DFT results

Formula  Symmetry  Case  Functional  Remark  Site energy at 0.9 Å from the fault center toward the cation face (cubic stacking) [eV]  Segregation energy E_seg (negative if favorable) in locally cubic stacking, 1.6 Å from the fault center on the anion-face side [eV]
SiC  P63mc  Al on C's site at the triple Shockley stacking fault (5,3) on (0001), 4H polytype, Zhdanov numbers counted towards the Si face, charge -1, relative to its cubic site in the bulk on the polar fault's lower-energy side  HSE06 on r2SCAN geometries (VASP)  not checked against measurements; uncertain by about 0.01 eV from the potential step across the fault  0.006  0.094